Q: What does SOGGA11 give for Zn_Al (next to 3 As and 1 Sb) in In5Al2As4Sb3 (space group No. 8) (sublattice concentration 1/6) (remark: doubtful: it includes the strain energy of another functional's geometry)?
A: The substitutional energy is 0.62 eV.